Calculated properties

TiNbRu2 (No. 225), under 15 GPa pressure by DFT (r2SCAN) => average v_F 3.862 10⁵ m/s